Simulation summary

formula, space group, method, remark, formation enthalpy [eV atom⁻¹], experiment
monoclinic C7H8N4S, P21, HSE06+D3(BJ), -, 0.0, -
tetragonal MgCdY6Sn4, P4/mmm, MS-PBEl, doubtful: it includes the strain energy of another functional's geometry, -0.6, -
PbAs, C2/m, r2SCAN, doubtful: it includes the strain energy of another functional's geometry, 0.0, -
rhombohedral CuAlSe2, R3m, r2SCAN, -, -0.7, -
tetragonal Ta4TiVFe2, P4/mmm, rMS-RPBEl, doubtful: it includes the strain energy of another functional's geometry, -0.1, -
tetragonal Ba5Hf4O13, I4/mmm, MACE-MPA-0 (machine-learned potential), -, -3.5, -
FeRhNi2, P4/mmm, PET-OMat-S (machine-learned potential), -, -0.1, -
tetragonal Hf2MnAu9, P4/mmm, LDA, doubtful: it includes the strain energy of another functional's geometry, -0.1, -
hexagonal Mg4PtPdGe2, P-6m2, PET-OMat-S (machine-learned potential), -, -0.5, -
tetragonal MgAg2F8, I422, TM, -, -1.7, -
monoclinic InCu2SnBi, C2/m, r2SCAN+SOC, doubtful: it includes the strain energy of another functional's geometry, 0.1, -
rhombohedral SrSc2HfO6, R-3, PBEsol, -, -3.4, -
cubic BaSiH6, Fm-3m, PBEsol, -, -0.1, -
orthorhombic Fe3Ni, Cmmm, RPA@PBEsol, doubtful: it includes the strain energy of another functional's geometry, 0.0, -
beta-KrF2, -, r2SCAN+D3(BJ), -, -0.1, KrF2 (solid): formation enthalpy 18.8 kJ/mol (298 K)
Cs2TlCl3, Immm, LDA, doubtful: it includes the strain energy of another functional's geometry, -1.7, -